First-principles data

Calculations on Ba2ZrPbO6 [P4/mmm] with DFT (PBEsol) yield a density of 7.375 g/cm³, a mean distance to the nearest neighbour of 2.269 Å, a lattice constant a of 4.231 Å, a lattice constant c of 8.416 Å and a mean distance from the Zr site to its 6 nearest neighbours of 2.095 Å.

Calculations on Al2AsSb [P-4m2] with DFT (PBEsol) yield a density of 4.020 g/cm³, a mean distance to the nearest neighbour of 2.531 Å, a lattice constant a of 4.183 Å, a lattice constant c of 5.917 Å and a mean distance from the Al site to its 4 nearest neighbours of 2.563 Å.